First-principles data

Hf4Sn2SiGeO16 [P-4m2]
functional: HSEsol
theoretical smallest direct gap: 5.014 eV

hcp elemental lithium [P6<sub>3</sub>/mmc], ε<sub>biax</sub> = +2.4% in the (11-20) plane
functional: SevenNet-l3i5 (machine-learned potential)
energy relative to the unstrained cell: 0.764 meV/atom
mean in-plane stress, positive in tension: 0.376 GPa

CdZnIn4O8 [F-43m]
functional: PBEsol
lowest optical phonon at the zone centre (negative if imaginary): 76.79 cm⁻¹
birefringence (extraordinary less ordinary index): 0.000

LiHTaNbO6 [R3]
functional: mBJ
theoretical smallest direct gap: 4.069 eV

ordered WS<sub>1.5</sub>Se<sub>0.5</sub> [Pmm2]
functional: HSE06
remark: doubtful: it includes the strain energy of another functional's geometry
energy relative to the Pmn21 order: 1.243 meV/atom

NiCdCl<sub>4</sub> [C2/m], +1.2% axial strain in the [010] direction
functional: rVV10
lattice constant a: 11.55 Å
lattice constant b: 3.714 Å
lattice constant c: 6.466 Å
density: 3.825 g/cm³
mean distance to the nearest neighbour: 2.481 Å
shortest distance from Cl to its first shell of neighbours: 2.428 Å

WVSe2Te2, sheet, +6% uniaxial strain along a shortest lattice vector, other dimensions held
functional: r2SCAN+rVV10
density of states within about 0.2 eV of the Fermi level: 0.507 states/eV per atom

MoSnSe<sub>4</sub> [P2/m]
functional: vdW-DF
volume: 27.6 Å³/atom